Compound  Space group  Case  Theory  Remark  Result  expt.
rock salt tin(II) telluride(001)  Fm-3m, no. 225  6.3 Å slab  DFT-HSE06  -  calculated direct band gap 0.819 eV  bulk SnTe (rock-salt, Fm-3m): band gap 0.3 eV (0 K, direct)
MgCdTe2  R3m, no. 160  In-for-Mg substitution (In_Mg), -2% biaxial strain in the (0001) plane (cubic {111}), 1 in 7 substituted  DFT-PBEsol  doubtful  ΔE_sub 1.87 eV  -
HfTiSi4(010)  Amm2, no. 38  3.6 Å slab  SevenNet-l3i5 (machine-learned potential)  -  surface formation energy 1.94 J/m²  -
Tl6Al5GaS3Se9  P31m  -  r2SCAN+D3(BJ)  -  volume per atom 26.9 Å³ per atom  -